First-principles data

Formula	Space group	Case	Functional	Remark	Result
LaRhSn₃	I4mm	-	r2SCAN meta-GGA	-	lattice constant a 4.784 angstrom; unit-cell parameter c 10.96 angstrom; density 7.916 g/cm3; mean nearest-neighbour distance 2.744 angstrom; shortest interatomic distance 2.533 angstrom
Ni3O4	Cmmm	-	r2SCAN meta-GGA	not the ground state; doubtful	lattice constant a 5.839 angstrom; b 7.884 angstrom; unit-cell parameter c 2.854 angstrom
TaW₃S₈	Imm2	Cl substituting for S (ClS) (site 4 of 4), sublattice concentration 1/16	r²SCAN+D3(BJ)	-	lattice constant a 3.204 angstrom; b 24.65 angstrom; unit-cell parameter c 5.547 angstrom; mean dopant-site bond length (CN = 3) 2.486 angstrom; relative change in volume per atom -0.107 %
In₄GaAl₂P₇	Imm2	-	r2SCAN meta-GGA	-	lattice constant a 4.034 angstrom; b 4.037 angstrom; unit-cell parameter c 40.15 angstrom
Mn8N	Fm-3m	P substituting for N, 1 in 4	r2SCAN meta-GGA	doubtful: the cells may be in different spin or electronic states, so their differences needn't come from the stated change	lattice constant a 7.715 angstrom; mean dopant-site bond length (CN = 6) 2.202 angstrom; relative change in volume per atom -1.372 %
Hf2Zr2N3	C2/m	-	r2SCAN meta-GGA	-	lattice constant a 10.78 angstrom; b 3.247 angstrom; unit-cell parameter c 5.536 angstrom; density 10.19 g/cm3; mean nearest-neighbour distance 2.227 angstrom; angle between the a and c axes of the conventional cell 102.1 deg
HfCr6P4	P-6m2	Sb substituting for P (6-fold site), 1 in 12	r2SCAN meta-GGA	doubtful	lattice constant a 7.128 angstrom; unit-cell parameter c 3.421 angstrom; mean dopant-site bond length (CN = 6) 2.607 angstrom; relative change in volume per atom 11.64 %
La₂Pt₂In	P4/mbm	-	r2SCAN meta-GGA	-	lattice constant a 7.959 angstrom; unit-cell parameter c 3.912 angstrom; density 10.49 g/cm3; mean nearest-neighbour distance 2.980 angstrom; average bond length from In to its 4 closest atoms 3.116 angstrom
titanite-type CaGe₂O₅	C2/c	-	r2SCAN meta-GGA	-	lattice constant a 6.558 angstrom; b 8.787 angstrom; unit-cell parameter c 6.887 angstrom; angle between the a and c axes of the conventional cell 113.2 deg
Pb6STe5	P1	-	DFT (PBEsol)	-	lattice constant a 8.988 angstrom; b 8.978 angstrom; unit-cell parameter c 11.88 angstrom
HfTi3Ni4Si4	P-43m	-	r2SCAN meta-GGA	-	lattice constant a 5.596 angstrom
WMoSSe₃	P6̄m2	Al substituting for Mo (AlMo), sublattice concentration 1/6	r²SCAN+rVV10	-	lattice constant a 3.280 angstrom; unit-cell parameter c 25.95 angstrom; mean dopant-site bond length (CN = 6) 2.560 angstrom; relative change in volume per atom 0.789 %
MnFeAs	F4̄3m	-	DFT (PBEsol)	-	lattice constant a 5.421 angstrom; density 7.743 g/cm3; mean nearest-neighbour distance 2.347 angstrom; shortest interatomic distance 2.347 angstrom
TaMo₂Se₆	Cm	-	r²SCAN+D3(BJ)	-	lattice constant a 17.48 angstrom; b 3.365 angstrom; unit-cell parameter c 6.663 angstrom; density 7.502 g/cm3; mean nearest-neighbour distance 2.537 angstrom; angle between the a and c axes of the conventional cell 107.1 deg
RbKZnGe	Amm2	-	r2SCAN meta-GGA	-	lattice constant a 6.235 angstrom; b 10.70 angstrom; unit-cell parameter c 7.892 angstrom
wurtzite InSb	P6₃mc	Pd substituting for In (PdIn), 25% Pd-doped	r2SCAN meta-GGA	-	lattice constant a 4.572 angstrom; unit-cell parameter c 7.217 angstrom; mean dopant-site bond length (CN = 4) 2.632 angstrom; relative change in volume per atom -7.303 %
Rh3Ga4	R-3m	Ir substituting for Rh (14-fold site), 1 in 12	r2SCAN meta-GGA	-	lattice constant a 4.207 angstrom; unit-cell parameter c 20.31 angstrom; mean dopant-site bond length (CN = 14) 2.757 angstrom; relative change in volume per atom 0.150 %
V2AlC MAX phase	P63/mmc	Bi substituting for V, 1 in 16	r2SCAN meta-GGA	-	lattice constant a 2.910 angstrom; unit-cell parameter c 13.54 angstrom; mean dopant-site bond length (CN = 3) 2.552 angstrom; relative change in volume per atom 5.123 %
InGaSSe	Cm	-	r²SCAN+D3(BJ)	-	lattice constant a 10.86 angstrom; b 3.842 angstrom; unit-cell parameter c 4.909 angstrom; density 5.082 g/cm3; mean nearest-neighbour distance 2.426 angstrom; angle between the a and c axes of the conventional cell 109.4 deg
AuIn₃SnSb	Pmm2	Ge substituting for Sn (GeSn), sublattice concentration 1/4	r2SCAN meta-GGA	-	lattice constant a 4.650 angstrom; b 4.861 angstrom; unit-cell parameter c 7.231 angstrom; mean dopant-site bond length (CN = 8) 2.994 angstrom; relative change in volume per atom -1.645 %
IrSnS₄	P2/m	-	r²SCAN+D3(BJ)	-	lattice constant a 5.033 angstrom; b 3.619 angstrom; unit-cell parameter c 6.332 angstrom; density 6.323 g/cm3; mean nearest-neighbour distance 2.398 angstrom; angle between the a and c axes of the conventional cell 90.38 deg
ordered AlAs₀.₆₂₅Sb₀.₃₇₅	P1	-	r2SCAN meta-GGA	-	lattice constant a 4.149 angstrom; b 9.264 angstrom; unit-cell parameter c 10.98 angstrom
SrBiAs	C2/c	K substituting for Sr, 1 in 10	DFT (PBEsol)	-	lattice constant a 4.527 angstrom; b 18.26 angstrom; unit-cell parameter c 4.282 angstrom; mean dopant-site bond length (CN = 10) 3.467 angstrom; relative change in volume per atom 0.597 %
Si₂CGe	Pmc2₁	Pb substituting for Si (PbSi) (site 1 of 4), sublattice concentration 1/16	r2SCAN meta-GGA	-	lattice constant a 3.441 angstrom; b 6.190 angstrom; unit-cell parameter c 11.61 angstrom; mean dopant-site bond length (CN = 2) 2.361 angstrom; relative change in volume per atom 2.865 %
RbScHgF₆	P312	O substituting for F (OF), 16.7% O-doped	HSE06 hybrid DFT	doubtful	lattice constant a 5.957 angstrom; unit-cell parameter c 5.838 angstrom
6H-BaFeO₃	-	K substituting for Ba (KBa) (site 2 of 2), sublattice concentration 1/6	r2SCAN meta-GGA	-	lattice constant a 5.610 angstrom; unit-cell parameter c 13.64 angstrom; mean dopant-site bond length (CN = 12) 2.834 angstrom; relative change in volume per atom -0.714 %
Pd₂AgSn	Fm3̄m	Ni substituting for Pd (NiPd), 12.5% Ni-doped	r2SCAN meta-GGA	-	lattice constant a 6.408 angstrom; mean dopant-site bond length (CN = 8) 2.726 angstrom; relative change in volume per atom -1.568 %
Sc₃Rh₄Zn	R3̄m	Lu substituting for Sc (LuSc) (14-fold site), sublattice concentration 1/12	r2SCAN meta-GGA	-	lattice constant a 4.471 angstrom; unit-cell parameter c 21.84 angstrom; mean dopant-site bond length (CN = 14) 2.947 angstrom; relative change in volume per atom 0.845 %
Co₂B	I4/mcm	vanadium substituting for Co, 25% V-doped	r2SCAN meta-GGA	-	lattice constant a 5.082 angstrom; unit-cell parameter c 4.166 angstrom; mean dopant-site bond length (CN = 15) 2.492 angstrom; relative change in volume per atom 4.261 %
stannite Ag₂CdGeSe₄	-	Mg substituting for Ag (MgAg), sublattice concentration 1/8	r2SCAN meta-GGA	-	lattice constant a 5.939 angstrom; unit-cell parameter c 12.10 angstrom; mean dopant-site bond length (CN = 4) 2.592 angstrom; relative change in volume per atom 0.799 %
Cr₄AgZnS₈	I4̄m2	-	DFT (PBEsol)	-	lattice constant a 7.020 angstrom; unit-cell parameter c 9.928 angstrom
A15 Cr₃Rh	Pm3̄n	Lu substituting for Rh (LuRh), 25% Lu-doped	DFT (PBEsol)	-	lattice constant a 4.647 angstrom; mean dopant-site bond length (CN = 12) 2.720 angstrom; relative change in volume per atom 4.951 %